Calculated properties

At the r²SCAN level, InAg₅ [No. 38] shows a first-neighbor distance r(Ag–Ag) of 2.87 Å and an Ag–In nearest-neighbor distance of 2.94 Å. At the r²SCAN level, NaGeSbO₅ [No. 33] shows a Ge–O nearest-neighbor distance of 1.74 Å, a Sb–O nearest-neighbor distance of 1.95 Å and a Na–O nearest-neighbor distance of 2.40 Å. At the r²SCAN level, AgAu2F8 [C2] shows an Au–F nearest-neighbor distance of 1.91 Å and an Ag–F nearest-neighbor distance of 2.17 Å. At the r2SCAN+rVV10 level, RbHoSeS [R3m] shows a Ho–S nearest-neighbor distance of 2.76 Å, a Ho–Se nearest-neighbor distance of 2.85 Å and a Rb–S nearest-neighbor distance of 3.32 Å. According to r2SCAN+rVV10, Sr₅Ge₂Sb₂ [No. 64] has a first-neighbor distance r(Ge–Ge) of 2.45 Å and a Sr–Sb nearest-neighbor distance of 3.29 Å. According to r2SCAN+rVV10, CsNiPS4 [I4/mcm] has a P–S nearest-neighbor distance of 2.05 Å, a Ni–S nearest-neighbor distance of 2.20 Å and a Cs–S nearest-neighbor distance of 3.59 Å. According to r²SCAN, CeTh3O8 [Pm-3m] has a Ce–O nearest-neighbor distance of 2.39 Å and a Th–O nearest-neighbor distance of 2.42 Å. According to r²SCAN, Ga₉Rh₂ [No. 7] has a Rh–Ga nearest-neighbor distance of 2.47 Å. According to r²SCAN, Mo₅W₂ [No. 12] has a first-neighbor distance r(Mo–Mo) of 2.73 Å and a W–Mo nearest-neighbor distance of 2.73 Å. At the r2SCAN+rVV10 level, Ba5GaBr5 [C2/m] shows a Ba–Ga nearest-neighbor distance of 3.22 Å and a Ba–Br nearest-neighbor distance of 3.32 Å. According to r²SCAN, LaY3Co [Pm-3m] has an Y–Co nearest-neighbor distance of 2.67 Å and a La–Y nearest-neighbor distance of 3.78 Å. According to r2SCAN+U+rVV10, Fe₂CuKCl₈ [No. 147] has a Fe–Cl nearest-neighbor distance of 2.21 Å, a Cu–Cl nearest-neighbor distance of 2.46 Å and a K–Cl nearest-neighbor distance of 3.50 Å. At the r2SCAN+U level, Sr₂VO₉P₂ [No. 9] shows a P–O nearest-neighbor distance of 1.52 Å, a V–O nearest-neighbor distance of 1.66 Å and a Sr–O nearest-neighbor distance of 2.50 Å. At the r²SCAN level, Al₂NiTa₆ [No. 189] shows a Ta–Ni nearest-neighbor distance of 2.48 Å and a Ta–Al nearest-neighbor distance of 2.72 Å. According to r2SCAN+U, In₂NiNa₃O₆ [No. 12] has a Ni–O nearest-neighbor distance of 1.92 Å, an In–O nearest-neighbor distance of 2.16 Å and a Na–O nearest-neighbor distance of 2.33 Å. According to r²SCAN, V₄Cu₃NaO₁₂ [No. 204] has a V–O nearest-neighbor distance of 1.90 Å, a Cu–O nearest-neighbor distance of 1.96 Å and a Na–O nearest-neighbor distance of 2.57 Å.